When the Pd–H complex (Pd_Si–H_i) in silicon (ground-state configuration in each charge state) is calculated with HSE06 (remark: it may have changed its form), the ΔEf at +2% biaxial strain in the (001) plane, lowest-energy defect orientation, q = 0 is -283 meV.

When BCl3/Ru(10-10), clean surface (non-dissociative adsorption, θ = 1.09 nm⁻²) is calculated with r²SCAN+rVV10 (remark: at best metastable, as a reacted form is lower in r2SCAN+rVV10), the d_min(Cl_ads-Ru_surf) is 2.45 Å, the d_min(B_ads-Ru_surf) is 2.12 Å and the largest change in B–Cl bond distance upon adsorption is 0.291 Å.

When tantalum replacing one silicon atom 4.5 Å beneath the tetragonal MoSi2(110) surface terminated by molybdenum and silicon is calculated with RPBE on rescaled rev-vdW-DF2 geometries (remark: the same calculation in rev-vdW-DF2 missed its lab check on pure metals), the energy to replace one silicon atom with tantalum using the elemental solids as reservoirs is 2.14 eV.

We ran B3LYP-D4/C-PCM on TS1 of aqueous Si-Si oxidation by ClO⁻ in the Si cluster model SiHF2-SiH3 (3 further explicit waters, etchant at 1 mol/L, multistep oxidation; at this point: Si-O forms) (remark: the vibrations don't confirm a saddle) and found that its length of the Si–Si bond to the leaving group is 2.336 Å, its interatomic distance r(Si-O) for the developing bond is 2.518 Å and its angle between the forming bond and the leaving-group bond is 78 degrees.

When an O atom (bonded to 3 In; 2.18 Å from the defect) at interstitial H (charge -1; as a hydroxyl; nearest metals In at 2.6 Å, In at 2.7 Å, In at 2.7 Å, In at 2.9 Å and In at 3.5 Å) in am-In2O3 is calculated with r2SCAN (remark: not checked against measurements; a learned potential made the glass; it may ionize in a larger cell; metals trap two of the electrons, and in HSE06 such forms are almost never as stable as charge +1; includes a lasting rearrangement of the glass; without the cell's charged background, about 0.2 eV higher per unit of positive charge; with the core hole its sign may differ), the initial-state O 1s core-level binding energy shift relative to the O average in the defect-free film is -0.18 eV and the initial-state ΔBE(O 1s) vs. the same atom without the defect is -0.15 eV.

We ran HISS on the vacancy–F complex (Va_Si–F_i) in 4H-silicon carbide (h configuration on the Si sublattice, M(q = 0) = 1 μ_B, M(q = -1) = 2 μ_B) (remark: the spin is unsure; may be a broken-symmetry spin state; other motions may carry the capture; such barriers missed their lab check, and real ones can be far lower) and found that its nonradiative electron capture barrier in the Marcus approximation, charge state 0 before capture is 0.41 eV.

When an O atom (neighbours Ga at 1.84 Å (which has 4 O), Zn at 1.90 Å (3 O), Zn at 1.95 Å (4 O); 2.86 Å from the defect) at an O vacancy (charge 0; the missing O was bonded to 4 Zn; nearest metals Zn at 1.6 Å, Zn at 1.7 Å, Zn at 1.7 Å, Zn at 2.0 Å and Zn at 3.1 Å) in amorphous Ga-Zn oxide (Ga:Zn = 1:5) is calculated with r²SCAN ΔSCF (remark: not checked against measurements; a learned potential made the glass), the O 1s BE shift vs. mean O BE of the defect-free film is -0.14 eV.

We ran rev-vdW-DF2 on the band of the wag of CH2 bonded to C and Mo (mixed with the rock of CH3 bonded to C; one mode per cell) at the reacting site after the step O-MoCl4* + AlEt3 → O-MoEtCl3* + AlEt2Cl (earlier: MoCl5 binds at O-H and loses Cl as HCl) on SiO2(101) (α-cristobalite, 4.9 single silanols/nm²) (in-plane cell area of 1.6 nm²) (remark: such values missed their lab check in r2SCAN+rVV10; the product may have lower forms) and found that its ν̃_harm is 1134 cm-1.

We ran LAK on r²SCAN geometries on a Ga atom (bonded to 4 O at 1.79 to 1.89 Å) in amorphous ternary oxide containing indium and gallium in a mole ratio of 1 to 1 (sample 8, generated by quenching, no defect introduced) (remark: such values missed their lab check; a learned potential made the glass) and found that its ⁷¹Ga quadrupole coupling constant (C_Q) is -17.8 MHz.

We ran RPBE ΔSCF on r²SCAN+rVV10 geometries on an I atom (in I3Ti; bonded to Ti, and to 3 W of the surface; one of 2 alike) of reacted TiI4 (split into I3Ti (on W) and I (on W)) on adsorbate-free W (110) facet (surface coverage 0.88 nm⁻²) (remark: not checked against measurements; other products may be lower) and found that its core-level I 3d5/2 binding-energy shift (relative to I bonded to Ti in gaseous titanium tetraiodide, after adding the adsorbate-free surface's work function) is -0.92 eV.

We ran r²SCAN with a full core hole on an O atom (neighbours Ga at 1.83 Å (which has 4 O), Ga at 1.86 Å (4 O), In at 2.17 Å (5 O); 2.64 Å from the defect) at an O vacancy (charge 0; the missing O was bonded to 2 In and 2 Ga; nearest metals Ga at 1.5 Å, In at 1.8 Å, In at 2.2 Å, Ga at 2.5 Å and Ga at 3.7 Å) in amorphous In-Ga oxide (In:Ga = 1:2) (1 eV broadening, energy scale calibrated to ZnO's measured peak) (remark: not checked against measurements; a learned potential made the glass) and found that its O K-edge σ_abs at peak 1 of 2 is 1.04 Mb and its X-ray absorption cross-section σ at the 2nd of 2 O K-edge peaks is 1.18 Mb.

When the band of the symmetric Si-N stretch of N bonded to Hf and two Si (mixed with the Si-N stretch of NH bonded to Hf and Si; one mode per cell) at the reacting site after the step N-H* + N-Hf(NH2)3* → (N)2Hf(NH2)2* + NH3 (earlier: HfCl4 binds at N-H and loses Cl as HCl, then NH3 replaces the grafted group's Cl with NH2, releasing HCl (three times)) on β-Si3N4(0001) with 6.0 NH2 and 6.0 NH per nm² (1.5 nm² cell) is calculated with PBEsol (remark: not checked against measurements; the product may have lower forms), the absolute IR intensity A per cell (E-field perpendicular to the surface) is 3.4 km/mol.

We ran rev-vdW-DF2 on gaseous Os(acac)3 (from the crystal with space group P21/c, 4 formula units per primitive cell, hypothetical packing copied from the Ru analogue, an ordered model of a disordered crystal) and found that its μ is 0.32 D.

We ran rev-vdW-DF2 on an ordered monolayer of the thiol C6H6S (R-SH → RS* + ½ H2, R = phenyl) on Re(0001) (clean surface) (5.08 molecules/nm², 2 per cell) (remark: not checked against measurements) and found that its reaction energy per molecule relative to the uncoated surface and gas-phase molecules (negative = favorable) is -2.20 eV, its reaction energy per unit area relative to the uncoated surface and gas-phase molecules (negative = favorable) is -11.2 eV/nm² and its work function of the bare surface is 5.28 eV.

We ran CCSD(T)//ωB97X-D3(BJ) on gaseous La(SMe)3 (name: tris(methanethiolato)lanthanum) (remark: not checked against measurements) and found that its vertical IP is 8.55 eV, its adiabatic ionization energy (AIE) is 7.76 eV, its vertical electron affinity (VEA) is 0.93 eV, its electron affinity (adiabatic) is 1.04 eV and its first VDE of the corresponding monoanion is 1.09 eV.

We ran LAK on r²SCAN geometries on an O atom (bonded to 1 In and 2 Ga; 3.09 Å from the defect) at an O vacancy holding one H (charge -1; as H on metal; the missing O was bonded to 1 In, 1 Ga and 1 Zn; nearest metals In at 1.7 Å, Ga at 1.8 Å, Ga at 2.7 Å, Ga at 3.1 Å and In at 3.7 Å) in amorphous In-Ga-Zn-O (In:Ga:Zn = 3:2:1) (remark: such values missed their lab check; a learned potential made the glass; metals trap two of the electrons, and in HSE06 such forms are almost never as stable as charge +1; includes a lasting rearrangement of the glass) and found that its ¹⁷O quadrupolar coupling constant C_Q is 4.80 MHz.

We ran transition-state theory on ωB97M-V//r²SCAN+rVV10 on the reaction OH* + H2O2 → OOH* + H2O (surface group's replacement) on hydroxylated β-Ga2O3(010), with 5.8 terminal OH and 5.8 bridging OH per nm² (1.37 nm² cell) (remark: not checked against measurements; the products lie above the transition state) and found that its log10 of the reaction rate per free site in s⁻¹ from the gas at 1 Torr and 400 °C is 4.5, its log10(k/s⁻¹) from the adsorbed state at 100 °C is 7.0, its log10(k/s⁻¹) from the adsorbed state at 200 °C is 8.1, its log10(k/s⁻¹) from the adsorbed state at 300 °C is 8.9 and its log10(k/s⁻¹) from the adsorbed state at 400 °C is 9.4.

When interstitial H near the interface of HfO2 on Ge(001) (2.3 Å into the Ge from interface 2, the lower (001) face of Ge against HfO2, bonded to 2 Ge at charge +1, bonded to 1 Ge at charge -1) is calculated with HSE06 (remark: one site in one model; a metastable level; this method missed its lab check), the (+1/0) charge transition level above the Ge VBM is 0.42 eV, the distance of the (+1/0) trap level below EC of Ge is 0.24 eV, the +1/0 trap level above the valence band edge of amorphous HfO2 is 2.24 eV and the depth of the (+1/0) defect level below the conduction band edge of amorphous HfO2 is 3.31 eV.

We ran rev-vdW-DF2//r²SCAN+rVV10 on the reaction Mg (adatom) + In (top layer) → Mg (top layer) + In (adatom) (incorporation of an adatom) on clean (110) surface of InAs (A = 1.57 nm² per surface cell) (remark: not checked against measurements; includes a rearrangement of the surface) and found that its incorporation energy E_inc, negative for favourable incorporation is -0.65 eV.

When P substituting for Si (P_Si) in sinoite (disilicon dinitride oxide) (spin magnetic moments of 0 and 1 μB in charge states +1 and 0, respectively) is calculated with r²SCAN + one-dimensional multiphonon theory with HSE06 coupling (remark: one charge is never the lowest (negative U); from an extrapolated curve; other routes probably dominate; such values missed their lab check badly, and real capture can be far faster), the electron capture cross section by direct multiphonon emission at 300 K for the defect in charge state +1 is 1.2e-15 cm².

When an O atom (of a hydroxyl; neighbours Ga at 1.85 Å (which has 4 O), In at 2.12 Å (6 O); H at 1.019 Å; 1.02 Å from the defect) at interstitial H (charge +1; as a hydroxyl; nearest metals Ga at 2.4 Å, Ga at 2.5 Å, In at 2.5 Å, Ga at 2.7 Å and Ga at 3.3 Å) in amorphous ternary oxide containing indium and gallium in a mole ratio of 1 to 5 is calculated with LAK on r²SCAN geometries (remark: such values missed their lab check; a learned potential made the glass), the ¹⁷O quadrupolar coupling constant C_Q is 6.10 MHz and the quadrupolar asymmetry is 0.37.

When interstitial O near the interface of SiO2 on Si(001) under 1.5% biaxial tension (5.1 Å into the amorphous SiO2 from interface 2, bonded to 1 O + 1 Si at charge 0, bonded to 2 Si at charge -2, Fermi level at the VBM of Si, against O2 molecules) is calculated with HSE06 (remark: one site in one model; not checked against measurements), the ΔHf (q = 0) is 1.40 eV.

When Si on La's site next to a vacancy of O in hexagonal La2O3 (P-3m1) (charge +2, spin 1/2, on the O site with 6 La at a mean 2.73 Å, about Cs symmetry, nucleus: La with 6 O at 2.33 to 2.66 Å, 3.85 Å from the atom with the most spin, mean of 2 alike) is calculated with HSE06 (remark: the isotropic part lacks core polarization), the ¹³⁹La A-tensor principal component (smallest in magnitude) is 161 MHz, the ¹³⁹La A-tensor principal component (intermediate in magnitude) is 161 MHz and the largest-magnitude principal value of the ¹³⁹La hyperfine tensor is 236 MHz.

We ran r2SCAN on an As vacancy plus Cl close to the interface between Al2O3 and the cation-terminated (001) face of In0.5Ga0.5As (depth 2.0 Å in In0.5Ga0.5As from interface 1, upper cation-terminated In0.5Ga0.5As(001)/Al2O3 interface) (remark: one site in one model; a metastable level in HSE06; the same calculation in HSE06 missed its lab check) and found that its thermodynamic charge-state transition energy (+1/0) from the valence band top of In0.5Ga0.5As is 0.09 eV.